DFT results

crystal; case; method; remark; initial-state Ga 1s binding energy relative to the average for gallium in the defect-free film [eV]; ΔE_B(Ga 1s, initial state) with respect to the same site in the defect-free cell [eV]
amorphous In-Ga oxide (In:Ga = 1:1); "Ga atom (with a share of the trapped electrons; neighbours O at 1.87, 2.08 and 2.11 Å; nearest metal In at 2.96 Å; 3.32 Å from the defect) at an O vacancy holding one H (charge -1; as H on metal; the missing O was bonded to 3 In and 1 Ga; nearest metals Ga at 1.9 Å, In at 2.4 Å, In at 2.6 Å, In at 2.7 Å and In at 3.1 Å)"; DFT (r2SCAN); "not checked against measurements; a learned potential made the glass; it may ionize in a larger cell; metals trap two of the electrons, and in HSE06 such forms are almost never as stable as charge +1; includes a lasting rearrangement of the glass; without the cell's charged background, about 0.2 eV higher per unit of positive charge; with the core hole its sign may differ"; 0.01; -0.12
amorphous phase of In-Ga-Zn-O with 1:4:1 cation stoichiometry; "Ga atom (bonded to 4 O; 3.94 Å from the defect) at an O vacancy (charge 0; the missing O was bonded to 1 Ga and 2 Zn; nearest metals Zn at 1.5 Å, Ga at 1.7 Å, Zn at 1.9 Å, Ga at 3.2 Å and In at 3.6 Å)"; DFT (r2SCAN); "not checked against measurements; a learned potential made the glass; includes a lasting rearrangement of the glass; with the core hole its sign may differ"; 0.37; 0.12
gallium zinc oxide (amorphous, 2 Ga per 1 Zn); "Ga atom (bonded to 4 O; 3.67 Å from the defect) at interstitial H (charge -1; as H on metal; nearest metals Ga at 1.6 Å, Zn at 1.9 Å, Ga at 3.0 Å, Ga at 3.3 Å and Ga at 3.6 Å)"; DFT (r2SCAN); "not checked against measurements; a learned potential made the glass; usually not the lowest form at this charge; includes a lasting rearrangement of the glass; without the cell's charged background, about 0.2 eV higher per unit of positive charge; with the core hole its sign may differ"; 0.19; 0.06
amorphous Ga2O3; "Ga atom (neighbours O at 1.85, 1.88, 1.96, 2.01 and 2.17 Å; nearest metal Ga at 3.03 Å; 1.77 Å from the defect) at an O vacancy (charge +2; the missing O was bonded to 3 Ga; nearest metals Ga at 1.8 Å, Ga at 2.5 Å, Ga at 2.5 Å, Ga at 2.5 Å and Ga at 3.1 Å)"; DFT (r2SCAN); "not checked against measurements; a learned potential made the glass; includes a lasting rearrangement of the glass; without the cell's charged background, about 0.2 eV higher per unit of positive charge; with the core hole its sign may differ"; 0.75; 0.94
indium gallium oxide (amorphous, 1 In per 5 Ga); "Ga atom (bonded to 4 O; 3.56 Å from the defect) at an O vacancy (charge 0; the missing O was bonded to 1 In and 2 Ga; nearest metals Ga at 1.3 Å, Ga at 1.8 Å, In at 2.4 Å, Ga at 3.3 Å and Ga at 3.6 Å)"; DFT (r2SCAN); "not checked against measurements; a learned potential made the glass; with the core hole its sign may differ"; -0.41; -0.19
gallium zinc oxide (amorphous, 5 Ga per 1 Zn); "Ga atom (bonded to 5 O; 3.58 Å from the defect) at interstitial H (charge +1; as a hydroxyl; nearest metals Ga at 2.5 Å, Ga at 2.6 Å, Ga at 2.6 Å, Ga at 2.7 Å and Ga at 3.3 Å)"; DFT (r2SCAN); "not checked against measurements; a learned potential made the glass; includes a lasting rearrangement of the glass; without the cell's charged background, about 0.2 eV higher per unit of positive charge; with the core hole its sign may differ"; 0.29; -0.05